Crystal; Symmetry; Method; Remark; Result
orthorhombic Mg3Pt2Ga; Ibam; r2SCAN; -; "perceptual lightness L* 87; CIE a* -1; b* coordinate in CIELAB colour space 4; C*ab 4"
tetragonal LaNbGe; P4/nmm; r2SCAN; -; "bare conduction-electron plasma energy Ep 3.38 eV; lowest principal unscreened plasma frequency 1.74 eV; lowest-energy plasmon 14.82 eV; solar energy absorption of an opaque layer 49 %; luminous transmittance of a 10 nm thick film 20 %; hyperbolic window width 0.00 eV"
BaAuGeTe3; P21/m; r2SCAN+rVV10; -; density of states at the Fermi level with spin-orbit coupling 0.55 per eV per atom
monoclinic Mn2Al5; C2/m; r2SCAN; -; maximum local spin magnetic moment μ_spin within a sphere 3.10 μ_B
monoclinic NaTlCaO3; P21/m; r2SCAN; -; "hole effective mass at 10° from the normal to the bc plane 0.99 m0; effective hole mass parallel to b 3.2 m0; hole band mass in a direction inclined at 10° to [001] 3.8 m0"
tetragonal CsMg4BiSb2; P4/mmm; r2SCAN+rVV10; -; "electron DOS effective mass 0.36 m0; Nc at room temperature 5.4e+18 per cm³; splitting between the lowest and second-lowest conduction bands 1.11 eV; effective mass of holes 0.90 m0; mdh* 2.1 m0; effective density of states for holes at room temperature 7.8e+19 per cm³"
tetragonal AgPdO2; I4122; HSE06; -; calculated Eg (direct) 1.46 eV
La2MnGa10; I4/mmm; r2SCAN; -; "mean La Bader volume 23.1 Å^3; mean Mn Bader volume 14.2 Å^3; mean Ga Bader volume 19.3 Å^3"
Y2Cu3Si; Fmmm; r2SCAN; -; "minimum copper–silicon bond distance d_min 2.35 angstrom; minimum yttrium–copper bond distance d_min 3.00 angstrom"
rhombohedral Ag2SnSe2; R-3m; r2SCAN; -; "ε′(633 nm) 18; imaginary dielectric function ε2(633 nm) 12"
monoclinic K3HoAc2Se6; C2/m; HSE06; 4f levels left out; calculated energy band gap 3.1 eV
orthorhombic Cs3WH7; Fmm2; r2SCAN; -; "E_above_hull 57 meV/atom; cohesion energy 2.59 eV/atom; ρ_calc 4.68 g/cm^3; formation energy with SOC -0.188 eV/atom"
orthorhombic Na5MnS4; Pmmn; r2SCAN; -; "B/G 3.20; longitudinal speed of sound 4.56 km s⁻¹; shear wave velocity 2.14 km s⁻¹; Debye sound velocity vD 2.41 km s⁻¹; ΘD 248 K; minimum lattice thermal conductivity 0.59 W/m-K"
trigonal Ba3LaTa2O9; P-3m1; r2SCAN; -; "Ba 5d partial density of states at the Fermi level per eV per Ba atom 0.16; La 5d partial density of states at the Fermi level per eV per La atom 0.50; La 4f partial density of states at the Fermi level per eV per La atom 0.049; Ta 5d partial density of states at the Fermi level per eV per Ta atom 1.23; O 2p partial density of states at the Fermi level per eV per O atom 0.030"
monoclinic KNdSiS4; P21; r2SCAN+rVV10; -; elastic stiffness constant C46 -0.8 GPa
orthorhombic Ba3(Te2O5)(TeO3)Br2; Pnma; r2SCAN; -; "average Ba Bader charge 1.65 e; average Te Bader charge 2.25 e; average Br Bader charge -0.76 e; average O Bader charge -1.27 e"
monoclinic Sc4SiPTe2; P2/m; r2SCAN; -; "scandium 3d occupation number per atom 1.8; band center ε_3d − EF of occupied Sc states -2.70 eV; silicon 3p occupation number per atom 3.4; band center ε_3p − EF of occupied Si states -2.05 eV; phosphorus 3p occupation number per atom 4.1; band center ε_3p − EF of occupied P states -3.33 eV"
Ba2Cu2In; C2/c; r2SCAN; -; "Ba 5d partial density of states at the Fermi level per eV per Ba atom 0.69; Cu 3d partial density of states at the Fermi level per eV per Cu atom 0.092; In 5s partial density of states at the Fermi level per eV per In atom 0.037; In 5p partial density of states at the Fermi level per eV per In atom 1.13"
Li4OsH6; R-3c; r2SCAN; -; VB1–VB2 splitting 0.00 eV
Cs2CuNiCl6; I4/mmm; r2SCAN+U+rVV10 shifted to the HSE06 gap; -; "long-wavelength index of refraction 1.99; high-frequency dielectric constant 3.96; refractive index at 589 nm 2.16; optical anisotropy Δn in the long-wavelength limit 0.207; optical birefringence at 589 nm 0.357; E_onset (direct absorption, α = 1/μm) 2.71 eV"
orthorhombic LaMnSe3; Pnma; r2SCAN; -; "absolute value of the nuclear quadrupole coupling constant of manganese 14.4 MHz; highest-frequency Mn NQR line 4.04 MHz"
Sc2NiIn8; P4/mmm; r2SCAN; -; bulk modulus B0 72 GPa
monoclinic C9H8ClCoN3O3; Cc; r2SCAN+rVV10; -; formation energy -0.3 eV/atom
tetragonal Pd6GaSb; P4/mmm; r2SCAN; -; "palladium 4d occupation number per atom 9.3; band center ε_4d − EF of occupied Pd states -2.75 eV; gallium 4s occupation number per atom 1.3; band center ε_4s − EF of occupied Ga states -6.29 eV; gallium 4p occupation number per atom 1.9; band center ε_4p − EF of occupied Ga states -3.82 eV"